DFT results

Task: estimate the r2SCAN result for ZrNbMo4 (P-3m1) (on the lattice of WNbMo4).
Answer: DOS near E_F (about ±0.2 eV) 0.610 states/eV per atom

Q: What does PBEsol+SOC give for tetragonal BaIn2Ga2 (I4/mmm) (biaxial ε_∥ = +3.6%, (110) plane)?
A: The DOS near E_F (about ±0.2 eV) is 0.324 states/eV per atom.

Task: estimate the PBEsol result for rhombohedral In5NAs4 (R3m).
Answer: DOS near E_F (about ±0.2 eV) 0.098 states/eV per atom

Q: What does LDA give for hexagonal LaPdPb (P6_3mc)?
A: The DOS near E_F (about ±0.2 eV) is 0.603 states/eV per atom.

Task: estimate the r2SCAN+D3(BJ)-ATM result for tetragonal TaPt8 (I4/mmm).
Answer: DOS near E_F (about ±0.2 eV) 0.821 states/eV per atom

Q: What does rMS-RPBEl give for rhombohedral Y2VIr3 (R-3m)?
A: The DOS near E_F (about ±0.2 eV) is 0.576 states/eV per atom.

Task: estimate the PBEsol result for orthorhombic HfIrPtNi (Pmmm) (using the TiIrPtNi cell parameters).
Answer: DOS near E_F (about ±0.2 eV) 0.731 states/eV per atom, average v_F 3.131 10⁵ m/s and maximum site-projected spin moment 0.000 Bohr magnetons

Q: What does PBEsol give for tetragonal BaMgAl3 (I-4m2) (uniaxial strain ∥ [100]: +2%)?
A: The DOS near E_F (about ±0.2 eV) is 0.371 states/eV per atom, the strain energy is 2.164 meV per atom and the longitudinal stress in uniaxial tension (+) or compression (−) is 1.412 GPa.

Task: estimate the LDA (VWN) result for tetragonal VCo3Al2 (P4/mmm) (uniaxial strain ∥ [001]: -1.2%).
Answer: DOS near E_F (about ±0.2 eV) 1.008 states/eV per atom, spin polarization near the Fermi level 35.82 % and maximum site-projected spin moment 0.489 Bohr magnetons

Task: estimate the PBEsol result for ZrCu2Ge (P63/mmc).
Answer: DOS near E_F (about ±0.2 eV) 0.172 states/eV per atom, Hill-averaged shear modulus G_H 53.64 GPa, Hill Young's modulus E_H 143.4 GPa, second-order elastic constant C11 218.8 GPa, second-order elastic constant C12 155.5 GPa and second-order elastic constant C13 83.32 GPa

Q: What does HSE06 give for Pd3AuZn4 (P4/mmm)?
A: The DOS near E_F (about ±0.2 eV) is 0.196 states/eV per atom.

Q: What does PBEsol give for orthorhombic Ti3HfC2N2 (Cmmm) (using the Ti3NbC2N2 cell parameters)?
A: The DOS near E_F (about ±0.2 eV) is 0.305 states/eV per atom.

Task: estimate the PBEsol result for trigonal In2GaTe3 (P-3m1) ((0001) in-plane biaxial strain of +2%, no out-of-plane cell relaxation).
Answer: DOS near E_F (about ±0.2 eV) 0.402 states/eV per atom, isotropically averaged Drude plasma energy 5.410 eV, ħω_p,ab 5.419 eV, product of resistivity and electron mean free path, averaged over directions 15.38 10⁻¹⁶ Ω m², ρ_0λ within the basal plane 15.21 10⁻¹⁶ Ω m² and ρ_0 × λ (∥ c) 15.73 10⁻¹⁶ Ω m²

Q: What does PBEsol give for tetragonal CdMg2Cu2 (I4/mmm) (remark: doubtful)?
A: The DOS near E_F (about ±0.2 eV) is 0.322 states/eV per atom.

Task: estimate the r2SCAN+SOC result for tetragonal CsF2 (I4/mmm).
Answer: DOS near E_F (about ±0.2 eV) 0.557 states/eV per atom and average v_F 4.179 10⁵ m/s

Q: What does r2SCAN give for rhombohedral Ti2GaB6 (R-3m)?
A: The DOS near E_F (about ±0.2 eV) is 0.189 states/eV per atom.